{"compound": "tetragonal magnesium lanthanum nitride (MgLa₂N₂)", "space_group": "I4/mmm, No. 139", "system": "(100)-oriented surface, 9.3 Å film", "method": "r2SCAN+SOC", "vacuum work function [eV]": 2.5}
{"compound": "monoclinic intermetallic Sc₃Zn₄Al₂", "space_group": "C2/m, No. 12", "system": "(110)-oriented surface, 7.7 Å film", "method": "PET-OMat-S (machine-learned potential)", "surface energy γ [J m⁻²]": 1.4}
{"compound": "tetragonal intermetallic MgTaPt₂", "space_group": "P4/mmm, No. 123", "method": "HSE06", "calculated electronic band gap [eV]": 0.0}
{"compound": "Ba5Cr5O14", "space_group": "P-3m1", "system": "As substituting for O (2-fold site), 1 in 14", "method": "PBEsol", "remark": "not the ground state", "net spin magnetisation per cell [μ_B]": 11, "highest spin magnetic moment among all atomic sites [μ_B]": 2.352}